Computed values

Compound  System  Functional  Remark  Minimum work of separation [J m⁻²]
fcc-Rh(111)/N/fcc-Rh(111) with an interfacial N areal density of 7.1 nm⁻²  listed from the bottom up, close-packed rows parallel, the two leads twinned  r²SCAN  this method missed its lab check; an idealized interface; it has moments that may be an artifact  2.48